DFT results

In2S3 (monolayer, structure type α-In2Se3), at +2% biaxial strain, in a form with sixfold metals and the middle anion centred (AbCaB), on the polar form's lattice by PBEsol (remark: not checked against measurements) -> energy relative to the polar form 96.82 meV per 5-atom cell
Ga2S3 (monolayer, structure type α-In2Se3), at -4% biaxial strain, in a form with sixfold metals and the middle anion centred (AbCaB), on the polar form's lattice by r2SCAN+rVV10 (remark: not checked against measurements) -> energy relative to the polar form 253.13 meV per 5-atom cell